First-principles data

1. ScInS2 [P63/mmc, hexagonal]: N12 (remark: doubtful) electron band mass 0.43 m_0
2. Mg3Ga2O6 [R3m, rhombohedral]: WC electron band mass 0.28 m_0
3. Sr2MgS3 [P-3m1]: mBEEF electron band mass 0.47 m_0
4. AuAlS2 [P2/c]: r2SCAN+rVV10 electron band mass 0.28 m_0
5. AgCuIn2Se2S2 [P1]: r2SCAN+rVV10+SOC electron band mass 0.06 m_0
6. RbAuICl [R3m, rhombohedral]: DFT-r2SCAN electron band mass 0.61 m_0
7. NaLaIn2Cl6 [R3, rhombohedral]: DFT-r2SCAN (remark: doubtful: two programs disagree under PBEsol) electron band mass 7.33 m_0
8. PbZn3Se3Te [Pmm2, orthorhombic]: DFT-r2SCAN electron band mass 0.29 m_0
9. Al3GaS4Se2 [Cm, monoclinic]: DFT-PBEsol electron band mass 0.43 m_0
10. Ag2HgCl2Br2 [C2, monoclinic]: DFT-r2SCAN electron band mass 0.34 m_0
11. InAlO3 [R3m, rhombohedral]: DFT (LDA) electron band mass 0.27 m_0
12. Rb2TeS2 [Cmc21, orthorhombic]: DFT-PBEsol electron band mass 0.56 m_0